Computed values

DFT-r2SCAN predicts that Hf2 Nb1 Re3 (space group #38) has a calculated density of 15.72 g/cm3, a cohesive energy (E_coh) of 7.34 eV atom⁻¹ and a density of states at the Fermi energy of 0.538 per eV per atom.

DFT-r2SCAN gives In2 Nb1 Sn3 Th3 (space group #193) a calculated density of 9.52 g/cm3, a cohesive energy (E_coh) of 4.77 eV atom⁻¹ and a density of states at the Fermi energy of 0.668 per eV per atom.

DFT-r2SCAN predicts that As1 Mn1 Rh1 (space group #189) has a calculated density of 8.58 g/cm3, a formation energy with respect to competing phases of -19 meV atom⁻¹, a cohesive energy (E_coh) of 4.36 eV atom⁻¹ and a density of states at the Fermi energy of 0.54 per eV per atom.

DFT-PBE gives NaLi2Bi (space group P63/mmc) a calculated density of 4.07 g/cm3, a formation energy with respect to competing phases of 80 meV atom⁻¹ and a cohesive energy (E_coh) of 2.13 eV atom⁻¹.